Simulation summary

chalcopyrite zinc tin nitride in #122 / PBEsol on HSE06 bands + spin-orbit coupling / mean mobility of electrons over crystal directions at 300 K: 2404 cm² V⁻¹ s⁻¹ / electron mobility in the ab plane at 300 K: 2394 cm² V⁻¹ s⁻¹ / μn (∥ c, T = 300 K): 2425 cm² V⁻¹ s⁻¹ / electron mobility along the stress direction at 300 K: 2425 cm² V⁻¹ s⁻¹ / electron mobility μe at 300 K averaged over directions normal to the stress axis: 2394 cm² V⁻¹ s⁻¹ / hole mobility at 300 K averaged over x, y and z: 65.32 cm² V⁻¹ s⁻¹ [measured: ZnSnN2 (phase not stated): electron mobility = 10 cm²/(V s) (highest obtained, unintentionally n-type, defective film on yttria-stabilized zirconia), electron mobility = 0.998 cm²/(V s) (film, nanostructure, 5.5e+17 carriers per cm³, nanocrystalline, annealed at 300 C in Ar)]